Calculated properties

NaLa<sub>2</sub>PaSe<sub>6</sub> in R3 by HSE -> calculated VBM–CBM gap 2.86 eV
Ca4Pt2Au in R-3m by r²SCAN -> unscreened Drude plasma frequency ħω_p 3.31 eV, minimum unscreened plasma energy over polarizations 3.20 eV, lowest plasmon energy 5.92 eV, Q<sub>LSP</sub> (−ε′/ε″) at 633 nm 0.25, solar absorptance at zero transmittance 42 %, T<sub>vis</sub> of a 10 nm film 39 %
Th2Zn17-type Sm<sub>2</sub>Fe<sub>15</sub>Al<sub>2</sub> in R-3m by r²SCAN -> average volume per atom 14.2 Å³/atom
Sr<sub>2</sub>Au<sub>4</sub>ZnSn<sub>3</sub> in P-4m2 by r²SCAN -> formation energy from the elements -0.58 eV atom⁻¹
Mg<sub>13</sub>Ag<sub>3</sub> in P-6m2 by r²SCAN -> ε′(633 nm) -31, imaginary relative permittivity (2nk) at 633 nm 20
Sc<sub>3</sub>Rh<sub>2</sub>Ge<sub>3</sub> in Cmcm by r²SCAN -> mean imaginary part of the interband dielectric function from 800 to 2500 nm 30
TlTbCdCl<sub>6</sub> in P-31c by r2SCAN+rVV10 shifted to the HSE06 gap -> refractive index at 589 nm (E ⊥ c) 1.85, n<sub>c</sub>(589 nm) 1.84
Mg<sub>2</sub>NiPd in P4/mmm by r²SCAN -> Ni 3d PDOS at E<sub>F</sub> (states/eV/Ni atom) 0.34, Pd 4d PDOS at E<sub>F</sub> (states/eV/Pd atom) 0.18
ScMn<sub>3</sub>B<sub>2</sub> in P6/mmm by r²SCAN -> mean imaginary part of the interband dielectric function from 800 to 2500 nm 24
Na<sub>2</sub>Cu<sub>2</sub>(P<sub>2</sub>O<sub>7</sub>)F<sub>2</sub> in C2/c by r2SCAN+U -> number of electrons in occupied 3d states per Cu atom 9.1, barycentre of the filled part of the Cu 3d band referenced to the valence band edge E<sub>v</sub> -3.02 eV, number of electrons in occupied 3p states per P atom 1.1, barycentre of the filled part of the P 3p band referenced to the valence band edge E<sub>v</sub> -5.52 eV, number of electrons in occupied 2p states per O atom 5.1, barycentre of the filled part of the O 2p band referenced to the valence band edge E<sub>v</sub> -3.22 eV
C<sub>4</sub>H<sub>6</sub>N<sub>4</sub> in C2/c by r2SCAN+rVV10 -> first-order pressure coefficient of the electronic gap 72.1 meV/GPa, calculated V(dE_g/dV) -1.01 eV, calculated V(∂E<sub>g</sub>^dir/∂V) -1.05 eV, bulk modulus under hydrostatic loading 14.0 GPa
YCrWO6 in Pna21 by r2SCAN+U shifted to the HSE06 gap -> refractive index along the a axis at 589 nm 2.22, refractive index n<sub>b</sub> at 589 nm 2.26, n<sub>c</sub>(589 nm) 2.34
CsAu<sub>2</sub>PS<sub>4</sub> in I222 by r2SCAN+rVV10 -> distance to the convex hull 41 meV per atom, cohesive energy E<sub>c</sub> 3.56 eV atom⁻¹, calculated density 5.32 g cm⁻³, ΔE<sub>f</sub> with SOC -0.516 eV atom⁻¹
TiV2Ru5B2 in P4/mbm by r²SCAN -> ρλ along the worst axis 89.5 ×10⁻¹⁶ Ω m²
KIn<sub>2</sub>I<sub>3</sub> in I4/mmm by r2SCAN+rVV10 -> ΔE(VB1–VB2) 0.21 eV
Sb8Se3S9 in P-1 by r2SCAN+rVV10 -> incompressibility 29 GPa